Calculated properties

## Ru(0001)/w-AlN(0001)/Ru(0001) junction in short circuit, 6 cation planes thick, hcp Ru strained to fit the film, abrupt single-domain model, at the interface that the polarization points toward
r2SCAN+rVV10 results
remark: not checked against measurements
areal density of contacts from the film's Al to the electrode's Ru: 24.0 per nm²
shortest length of contacts from the film's Al to the electrode's Ru: 2.63 Å
mean length of contacts from the film's Al to the electrode's Ru: 2.86 Å